[GGA-PBEsol] zinc blende aluminium arsenide (space group F-43m, No. 216), (110) slab, 10.1 Å thick film (remark: doubtful: it includes the strain energy of another functional's geometry): γ_surf = 0.80 J/m²
[PBEsol+D3(BJ)] GaAl3PAs3 (space group Cm, No. 8), (010) slab, 8.0 Å thick film (remark: doubtful: it includes the strain energy of another functional's geometry): γ_surf = 1.08 J/m²